Simulation summary

compound & space group & case & method & remark & result \\
\hline
RuIrO4 & I41md & (110) surface, 8.9 Å film & HSE & - & density of states within about 0.2 eV of the Fermi level 0.440 states/eV per atom \\
(10-10) TiNi2 surface & P63/mmc & t_film = 8.1 Å & r²SCAN & - & density of states within about 0.2 eV of the Fermi level 1.297 states/eV per atom \\
Zr3Ir2PdAl3 & - & (10-10)-oriented film, about 12 Å thick, orientation given in the ordered crystal's axes, with titanium in place of the outermost zirconium & HSE & - & density of states within about 0.2 eV of the Fermi level 0.430 states/eV per atom \\
(100) CoPt3Ni2 surface & C2/m & t_film = 6.5 Å & PBEsol+SOC & - & density of states within about 0.2 eV of the Fermi level 1.555 states/eV per atom; largest spin moment on one atom 2.004 μB; largest orbital moment on one atom, in size 0.132 μB \\
NbPt2 & - & (110) film, about 10 Å thick, with Ti for the outermost Nb & HSE & - & density of states within about 0.2 eV of the Fermi level 0.350 states/eV per atom \\
TaWS3Se & Pm & isolated sheet, 1 monolayer & HSE06+D3(BJ) & - & density of states within about 0.2 eV of the Fermi level 0.274 states/eV per atom \\
HfZr2 & Cmcm & - & r²SCAN & - & density of states within about 0.2 eV of the Fermi level 0.801 states/eV per atom \\
Nb5Pd4As4 & - & (110) film, about 7 Å thick & LDA & - & density of states within about 0.2 eV of the Fermi level 0.462 states/eV per atom \\
(100) C49 ZrSi2 surface & - & t_film = 9.2 Å & r²SCAN & - & density of states within about 0.2 eV of the Fermi level 0.547 states/eV per atom \\
(110) NiSbAs surface & Pmn21 & t_film = 8.9 Å & HSE & - & density of states within about 0.2 eV of the Fermi level 0.143 states/eV per atom \\
(010) Hf2ZrTiN4 surface & C2/m & t_film = 4.7 Å & r²SCAN & - & density of states within about 0.2 eV of the Fermi level 0.665 states/eV per atom \\
Ag5Cu4 & P31m & - & r²SCAN+D3(BJ) & - & density of states within about 0.2 eV of the Fermi level 0.234 states/eV per atom \\
Ti3In & I4/mmm & (100) surface, 4.0 Å film & LDA & - & density of states within about 0.2 eV of the Fermi level 1.468 states/eV per atom \\
NbRu3 & - & (0001)-oriented film, thickness of about 9 Å, with substitution of the outermost Ru by Pt & mTASK & doubtful & density of states within about 0.2 eV of the Fermi level 0.584 states/eV per atom \\
(010) BaAg5Ga2 surface & Immm & t_film = 11.3 Å & BEEF-vdW & doubtful & density of states within about 0.2 eV of the Fermi level 0.546 states/eV per atom \\
(001) MnAl2Ge surface & Cmcm & t_film = 7.9 Å & LDA & - & density of states within about 0.2 eV of the Fermi level 0.442 states/eV per atom; spin polarisation near the Fermi level -47.26 %; largest spin moment on one atom 0.523 μB \\